DFT results

r2SCAN+rVV10 gives HfO2 (polar orthorhombic, No. 29) doped with Gd and Ta on 3.12% and 3.12% of the cation sites respectively (stress-free, one quasi-random Hf30GdTaO64 cell) an ECN of O of 3.4 and a mean bond length of oxygen atoms of 2.130 Å. HSE06-D3(BJ)//r2SCAN+rVV10 predicts that the ligand transfer O* + BF3 → O-BF2* + F*, which hands F to a top In atom (originally bonded to 5 O) on adsorbate-free In2O3(111) (bixbyite) (1.78 nm² cell) (remark: not checked against measurements; the ligand ends on another atom) has a reaction energy from the separated reactants to the product of -1.54 eV. r2SCAN predicts that an oxygen–silicon divacancy (V_O–V_Si) in zirconium silicate (ZrSiO4) (space group I41/amd, #141) (charge -2, atom: O with 2 Zr at 1.92 to 2.02 Å, 1.7 Å from the defect) has a ground-state q_Bader(O) of -1.18 e and a Bader charge difference Δq of O (defective minus pristine crystal) of 0.30 e. rev-vdW-DF2//r2SCAN+rVV10 gives the reaction O-H* + Ru(cymene)(chd) → O-Ru(cymene)(chd·H)* (Ru(cymene)(chd) = (1,3-cyclohexadiene)(p-cymene)ruthenium) at a full inhibitor layer of acetic acid (bound by AcOH + OH* → C2H3O2* + H2O; 3.4 per nm²), less one molecule per cell, on amorphous SiO2 with 4.1 OH per 100 Å² of surface (1.45 nm² cell) (remark: not checked against measurements; one patch of a glass that a learned potential made; the slab has a lower form) a reaction energy from the separated reactants to the adsorbed products of -0.13 eV. r2SCAN with semicore states predicts that a Ga atom (bonded to 4 O at 1.81 to 1.90 Å) in amorphous InGaZnO4 (cooled at 3 K/ps) (defect-free, quenched sample 3) (remark: such values missed their lab check; a learned potential made the glass) has a C_Q(⁷¹Ga) of 17.8 MHz. transition-state theory on rev-vdW-DF2//r2SCAN+rVV10 predicts that HfCl4 adsorbed on a full inhibitor layer of trimethoxy(propyl)silane (bound by Si(nPr)(OMe)3 → SiC6H15O3* + ½ H2; 1.9 per nm²) on Ru(0001) (clean surface) (1.57 nm² cell, gas at 10 Pa) (remark: not checked against measurements; with estimated vibrations) has a log₁₀ of the equilibrium fractional surface coverage of the undissociated molecule at 250 °C, reactions excluded of -6.6. scalar-relativistic PBE0 gives an isolated pair of neutral Pd and Tl atoms (lowest electronic state found, relative to the separate atoms) (remark: not checked against measurements; lacks spin-orbit coupling, which matters here) a pair interaction energy at an interatomic distance of 1.8 Å of 7.529 eV, a pair interaction energy at an interatomic distance of 2 Å of 1.412 eV, a pair interaction energy at an interatomic distance of 2.2 Å of -0.998 eV and a pair interaction energy at an interatomic distance of 2.4 Å of -1.799 eV. rev-vdW-DF2 predicts that a 5-atom Pd cluster on bare AlN(10-10) (unreacted with the surface) (remark: the same calculation in r2SCAN+rVV10 missed its lab check; a larger cell may hold a lower, longer shape) has an energy of the heaped or upright form less the flat-lying form of 0.10 eV. rev-vdW-DF2 with HSE06 band edges gives a germanium substitutional on aluminum in Al7BN8 (space group Cm, #8) (an ordered alloy, on the 4b site with 4 N neighbours at a mean 1.88 Å, with the pure elements as reservoirs) (remark: a lower state may be missing; not checked against measurements) a midgap formation energy of 2.78 eV and a thermodynamically stable charge state at EF = E_VBM + Eg/2 of 1 e. HSE06 on r2SCAN geometries gives an In atom (bonded to 5 O; 2.72 Å from the defect) at interstitial H (charge -1; as H on metal; nearest metals Zn at 1.6 Å, Zn at 1.6 Å, In at 2.7 Å, Zn at 3.1 Å and Zn at 3.2 Å) in amorphous In-Ga-Zn oxide (In:Ga:Zn = 1:3:6) (remark: such values missed their lab check, which had only other elements; a learned potential made the glass; usually not the lowest form at this charge; includes a lasting rearrangement of the glass) a C_Q (e²qQ/h) of ¹¹⁵In of -389 MHz. harmonic transition-state theory on rev-vdW-DF2 predicts that the reaction Ir(CH3NC(CH2)NCH3)* → Ir* + CH3NC(CH2)NCH3* on Si-terminated IrSi(011) (axes b < a < c) (remark: this method missed its lab check on barriers) has a log10 kf(200 °C) in s⁻¹ of 0.5, a log10 kf(300 °C) in s⁻¹ of 2.7, a log10 kf(400 °C) in s⁻¹ of 4.3 and a log10 of the reverse rate coefficient in s⁻¹ per surface site at 300 °C, for unit coverages of the reacting species of 9.1. DD-RSH-CAM gives an arsenic substitutional on silicon in GeSi3 (space group P-4m2, #115) (an ordered alloy, on the 2g site with 2 Si + 2 Ge neighbours at a mean 2.38 Å) (remark: a further charge may be stable; this method missed its lab check) a highest thermodynamically stable charge state of 1 e and a lowest value of q among the stable charge states of 0.00 e. PBEsol (partly with r2SCAN force constants) + T-matrix and Boltzmann transport predicts that a zinc substitutional on aluminum in zinc-blende aluminum phosphide (space group F-43m, #216) (charge -1, no free-carrier scattering, 1e20 defects/cm³) (remark: the same calculation in r2SCAN missed its lab check on dopants that give free carriers; the defect's scattering is probably a little low) has an avg. phonon-defect scattering rate (ΔIFC only, f = 1 THz) of 0.0067 ns⁻¹, an avg. phonon-defect scattering rate (ΔIFC only, f = 1.5 THz) of 0.037 ns⁻¹, an avg. phonon-defect scattering rate (ΔIFC only, f = 2 THz) of 0.16 ns⁻¹, an avg. phonon-defect scattering rate (ΔIFC only, f = 3 THz) of 4.4 ns⁻¹, an avg. phonon-defect scattering rate (ΔIFC only, f = 4 THz) of 23 ns⁻¹ and an avg. phonon-defect scattering rate (ΔIFC only, f = 6 THz) of 24 ns⁻¹. scalar-relativistic r2SCAN gives the isolated neutral Li–Kr diatomic system (lowest electronic state found) a highest occupied molecular orbital energy at a separation of 0.1 Å of -3.37 eV, a highest occupied molecular orbital energy at a separation of 0.125 Å of -3.14 eV, a highest occupied molecular orbital energy at a separation of 0.15 Å of -3.06 eV, a highest occupied molecular orbital energy at a separation of 0.2 Å of -3.09 eV, a highest occupied molecular orbital energy at a separation of 0.25 Å of -3.20 eV and a highest occupied molecular orbital energy at a separation of 0.3 Å of -3.24 eV. HSE06 predicts that oxygen vacancy in TiN(001)/m-HfO2(010)/TiN(001) stack with oxygen content raised by 7.5 atoms per nm² (6.7 Å from the electrode's outer plane at interface 2, in the monoclinic HfO2, at a site bonded to 3 Hf, 9.4×10¹³ per cm²) (remark: one site in one model) has a defect charge state with EF aligned to the electrode Fermi level of 2 e, a number of electrons the electrode gains from the defect, from Bader analysis of 0.76 and a shortest Hf-Hf distance across the vacancy of 3.68 Å. scalar-relativistic r2SCAN predicts that an isolated pair of neutral P and Tc atoms (lowest electronic state found, relative to the separate atoms) (remark: not checked against measurements; r2SCAN's free Tc atom has a configuration that isn't the lowest in CCSD(T)) has a pair interaction energy at an interatomic distance of 1.5 Å of 6.549 eV, a pair interaction energy at an interatomic distance of 1.6 Å of 2.260 eV, a pair interaction energy at an interatomic distance of 1.8 Å of -1.991 eV and a pair interaction energy at an interatomic distance of 2 Å of -3.292 eV.